| compound | case | method | remark | isotropic O-17 hyperfine coupling constant of the atom with the largest spin density, charge state +1 [MHz] |
|---|---|---|---|---|
| In vacancy–H complex near the amorphous Al2O3/bixbyite In2O3(001) interface | depth into In2O3 (bixbyite) from interface 1: 3.7 Å | DFT-HSE06 | one site in one model; this method missed its lab check | -52.1 |